Calculated properties

r²SCAN+rVV10 gives single Pt atom on freestanding monolayer 1H-MoS2 with an O_S substitutional defect in the upper face (where it lands from above, in a periodic sheet of 81 atoms) an ε_HOMO relative to E_vac on the atom's side of -5.76 eV and a LUMO energy referenced to vacuum at the atom-bearing face of -4.30 eV.
PBEsol predicts that a Ga-on-In substitution (Ga_In) in w-InN (neutral) has a nearest-neighbor Ga–N distance of 1.99 Å and a Ga–N distance (2nd to 4th nearest N atoms) of 2.00 Å.
LAK on r²SCAN geometries gives an O atom (bonded to 1 In, 1 Ga and 1 Zn; to 1 In, 1 Ga and 2 Zn without the defect; 3.67 Å from the defect) at an O vacancy (charge +2; the missing O was bonded to 1 In, 1 Ga and 1 Zn; nearest metals In at 2.2 Å, Ga at 2.4 Å, Zn at 2.7 Å, Zn at 2.8 Å and In at 3.2 Å) in am-InGaZnO4 (remark: such values missed their lab check; a learned potential made the glass) a ¹⁷O quadrupolar coupling constant C_Q of 4.67 MHz.
HSE06-D3(BJ)//r²SCAN+rVV10 gives the ligand transfer Cl* + Zn(C2H5)2 → C2H5* + ZnCl(C2H5), which hands C2H5 to a top Cu atom (originally bonded to 4 Cl) on CuCl2(001) (1.67 nm² cell) (remark: not checked against measurements; a lower magnetic state may exist; its electronic state is in doubt) an adsorption energy E_ads prior to reaction, with negative values for exothermic adsorption of -0.03 eV and a ΔE from separated reactants to adsorbed products, prior to desorption of -0.20 eV.
CCSD(T)//ωB97X-D3(BJ) predicts that the gas-phase dissociative electron attachment e⁻ + WO2Cl2 → WO2Cl + Cl⁻ (remark: not checked against measurements; some of this molecule's thresholds have a large triples correction) has a thermodynamic threshold (T = 0 K) of 1.04 eV.
rev-vdW-DF2 gives the band of the Si-N stretch of N bonded to two C, Hf and Si (mixed with the skeletal bend at N bonded to two C, Hf and Si; one mode per cell) at the reacting site after the step Hf(NEtMe)4 → Hf(NEtMe)3* + NEtMe* on clean silicon (100) surface with p(2×2) dimer buckling (1.2 nm² cell) (remark: the product may have lower forms) a harmonic frequency ω of 600 cm⁻¹.
rev-vdW-DF2 predicts that the reaction Ru(C2H5)Cp(CO)2* → Ru(cyclo[CCHCHCHCH])(C2H5)(CO)2* + H* on Ru(0001) precovered with 5.0 C2H5 per nm² (1.59 nm² cell) (remark: this method missed its lab check on clean surfaces' barriers; the layer rearranges into a higher form than its reference, and a lower one may exist; the search may have missed a lower arrangement of the layer; it binds differently on the clean surface) has a difference in gas-referenced transition-state energy between the covered and clean surfaces (covered − clean) of 1.95 eV.
PBEsol gives S substituting for Si at the Σ11 (113)[1-10] symmetric tilt grain boundary in fluorite NiSi2 (one solute atom per 0.72 nm²) (remark: not checked against measurements) a Rice-Wang strengthening energy per solute atom (positive = strengthening, negative = embrittling), solute left at its as-cleaved site of -0.31 eV.
HSE06 predicts that the (122) twin boundary in m-HfO2 (remark: not checked against measurements) has a GB energy of 1.342 J/m2.
r²SCAN-D4//ωB97X-D3(BJ) predicts that the gas-phase dissociative ionization e⁻ + WOI2 → WOI + I⁺ + 2 e⁻ (remark: not checked against measurements; includes a large, rough spin-orbit shift) has a thermodynamic threshold (T = 0 K) of 13.79 eV.
RPBE//r²SCAN+rVV10 predicts that the reaction MoOCl4 → MoOCl3* + Cl* (dissociative adsorption) on bare Co(0001) surface (0.84 nm² cell) (remark: not checked against measurements) has an E_ads of the unreacted molecule (negative = bound) of -1.31 eV, a reaction energy with the separated reactants as the zero of energy, to the product of -1.64 eV and an E(product, best site found) − E(separated reactants) of -1.62 eV.
PBEsol ΔSCF on HSE06 geometries predicts that an O atom (bonded to 1 H at 0.96 Å and 1 Si at 1.61 Å with an angle of 121°; 5.3 Å into the amorphous SiO2 from the interface) in a stack of SiO2/Si0.5Ge0.5(001) strained to Si (remark: atoms' shifts narrowly missed their lab check; one small model of the interface; the alloy is an ordered stand-in) has a ΔE_B(O 1s) referenced to the average line position inside the a-SiO2 layer of -0.24 eV, an initial-state ΔBE(O 1s) vs. mean line in the a-SiO2 interior of -0.59 eV and a screening contribution to the O 1s binding energy shift relative to the average in the amorphous SiO2 interior of 0.35 eV.
r²SCAN-D4//ωB97X-D3(BJ) gives gaseous Se(NMe2)2 (name: bis(dimethylamido)selenium) (remark: not checked against measurements) a vertical ionization energy of 7.56 eV and an IE_ad of 6.99 eV.
optB88-vdW//rev-vdW-DF2 predicts that pyrite-type PtP2 (remark: on a k-mesh that can miss the band edges) has a theoretical band gap of 1.0 eV.
ωB97M-V//ωB97X-D3(BJ) gives the ligand-exchange pathway from BCl3 + SiH2I2 to BCl2I + SiH2ClI in the gas phase (remark: not checked against measurements) a Δ‡H at 298 K (singlet PES, referenced to separated reactants) of 122.8 kJ mol⁻¹.
r²SCAN+rVV10 predicts that a shorted capacitor of polar (Pca21) HfO2 (111) between V-ended VN(111) electrodes (6 cation planes thick, rock-salt VN strained to fit the film, abrupt single-domain model, polarization counted from cubic fluorite) (remark: not checked against measurements; the electrode is strained by up to 7.3%; an electrode reconstructed) has a P_⊥ (E = 0, mid-film structure, vs. cubic fluorite) of 33.3 μC/cm2, an electric flux density at the center of the film of 33.8 μC/cm2 and a relative change in out-of-plane lattice spacing from bulk to film center at the same in-plane lattice of 0.0 %.
a collision-limit estimate on ωB97M(2)//PBE0-D3(BJ) with Lindemann falloff gives the gas-phase reaction cyclo[CH2CH2CH2CHCH] → cyclo[CH2CH2CHCHCH] + H (remark: not checked against measurements) an upper-limit log10 k (k in s⁻¹) at 300 °C with 100 Pa of N2 as bath gas of -15.5.
r2SCAN gives the Si-terminated fluorite NiSi2(111) / 7 atomic planes of N-terminated rock-salt TaN(111) / Si-terminated fluorite NiSi2(111) junction (listed from the bottom up, matched at 3:4:3 surface cells, strained by up to 3%, each crystal's close-packed rows turned from the last one's by 30° then 30°, the two leads aligned) (remark: an idealized interface) an interface distance d_int between TaN and the bottom NiSi2 of 1.57 Å, a min. Si-N interatomic distance, NiSi2/TaN (bottom interface) of 1.79 Å, a min. Si-Ta interatomic distance, NiSi2/TaN (bottom interface) of 2.69 Å, a min. Ni-N interatomic distance, NiSi2/TaN (bottom interface) of 2.64 Å and a min. Ni-Ta interatomic distance, NiSi2/TaN (bottom interface) of 2.91 Å.
ωB97M-V//ωB97X-D3(BJ) gives gaseous CrOCl(NH2) (name: amidochlorooxochromium) (remark: not checked against measurements) an adiabatic electron affinity (EA_a) of 2.21 eV.
r²SCAN-D4/SMD//B3LYP-D4 with no outer waters predicts that the displacement of H2O from [Co(NH3)3(H2O)3]³⁺ by NH3 to form [Co(NH3)4(H2O)2]³⁺ in aqueous solution (remark: the same calculation in ωB97M-V/SMD missed its lab check; the method's mean absolute error on like measurements is 8.8 log units; a species may have a lower form) has a decadic logarithm of the complexation constant at 25 °C of 9.1.
r2SCAN predicts that an O atom (bonded to 2 Ga and 1 Zn; 3.46 Å from the defect) at interstitial H (charge -1; as a hydroxyl; nearest metals Ga at 2.4 Å, Ga at 2.5 Å, Zn at 2.5 Å, Ga at 2.7 Å and Ga at 2.9 Å) in a-GaZnO (Ga:Zn = 1:1) (remark: such values missed their lab check; a learned potential made the glass; metals trap two of the electrons, and in HSE06 such forms are almost never as stable as charge +1; includes a lasting rearrangement of the glass) has a ¹⁷O quadrupolar coupling constant C_Q of 4.16 MHz and an EFG asymmetry parameter η of 0.35.
RPBE on PBEsol geometries predicts that substitutional Sn (Mo site) at the 1/2⟨111⟩ dislocation of edge character in Mo in Im-3m (Burgers vector 1/2⟨111⟩, line along ⟨112⟩, glide plane (110), one defect per 7.7 Å of line) (remark: the same calculation in r2SCAN missed its lab check in other metals) has a defect–dislocation interaction energy, with attraction counted as positive of 1.12 eV.
HSE06 predicts that N vacancy filled by CH in a freestanding h-BN monolayer (remark: not checked against measurements) has a formation energy when neutral (from graphite, H2 gas and N2 gas) of 2.65 eV.
r²SCAN+rVV10 on rev-vdW-DF2 geometries predicts that an ordered monolayer of the phosphonic acid C12H11O3P (R-PO(OH)2 → RPO3H* + ½ H2, R = biphenyl-4-yl) on pristine Cu(111) (4.55 molecules per nm², 2 per cell) (remark: this kind of calculation missed its lab check; such changes were mostly too negative) has an overlayer-induced change in work function ΔW of -2.13 eV.
PBEsol predicts that a substitutional In atom (In_Ti) in alpha-Ti (remark: this method missed its lab check) has a relaxation volume of 3.8 Å³, a slope of the defect formation energy versus biaxial strain in the (001) plane (tensile positive) of -1 meV/% and a slope of defect formation energy vs. axial tensile strain, uniaxial stress in the [100] direction of 0 meV/%.
harmonic transition-state theory on optB88-vdW//rev-vdW-DF2 predicts that the reaction Rh(cod)(Cp)* + O* → Rh(cyclo[CCHCHCHCH])(cod)* + OH* on Rh(111) (cod: 1,5-cyclooctadiene) (remark: the same calculation in rev-vdW-DF2 missed its lab check on barriers) has a log10 k_fwd (s⁻¹ per site, unit coverages) at 200 °C of 1.9, a log10 k_fwd (s⁻¹ per site, unit coverages) at 300 °C of 3.9, a log10 k_fwd (s⁻¹ per site, unit coverages) at 400 °C of 5.3 and a log10 of the reverse rate coefficient in s⁻¹ per surface site at 300 °C, for unit coverages of the reacting species of -10.7.
ωB97M-V//ωB97X-D3(BJ) gives the formation of IrH2Cl3 from IrCl3 and H2 by gas-phase oxidative addition (remark: this method missed its lab check on activation energies; DFT didn't confirm the whole path; strong spin-orbit coupling is left out) a relative enthalpy ΔH of the singlet TS in step 2 of 2 at 298 K (separated reactants as zero) of -29.2 kJ mol⁻¹.
HSE06-D3(BJ)//r²SCAN+rVV10 gives the etch step *GaCl2 + HF(g) → *GaCl2-F + H (on 1 N) (HF splitting its H-F bond) on GaN(0001), with three Cl for every four top Ga atoms (1.05 nm² cell) (remark: not checked against measurements; a barrierless path may exist; a higher saddle may lie on the way; other bonds change too; the polar slab has an unscreened field; the product isn't quite the equation's; the saddle covers only a later part of the step; the saddle covers only part of the step) a reverse barrier of 0.56 eV.
r2SCAN gives Si_i migration in molybdenum nitride (Mo2N) in I4_1/amd (remark: not checked against measurements; the host's order may not be its lowest; the perfect host can distort, which makes this less sure; a lower, rearranged form of the interstitial may be missing; a lower, disordered structure isn't counted) a migration energy in the (001) plane of 1.71 eV, an E_m (3D) of 2.23 eV and a formation energy of the highest transition state for Si migration, referenced to bulk Si of 5.00 eV.
r²SCAN-D4//ωB97X-D3(BJ) gives gaseous Zn(NH2)2 (name: diamidozinc) (remark: not checked against measurements; the ion is at best metastable) an adiabatic electron affinity (EA_a) of -0.15 eV and a first VDE of the corresponding monoanion of 0.55 eV.
ωB97M-V//ωB97X-D3(BJ) gives gaseous InBr2(OMe2) (name: dibromo(dimethyl ether)indium) (remark: not checked against measurements) an IE_ad of 6.74 eV.
PBEsol on r²SCAN geometries predicts that Mn on Si's site in TaSi2 in P6222 (rich limits set by the pure elements or spontaneous vacancies, ignoring other compounds) (remark: not checked against measurements) has a solution energy of Mn under Ta-rich conditions, relative to bulk Mn of 0.55 eV and a solution energy of Mn under Si-rich conditions, relative to bulk Mn of 1.42 eV.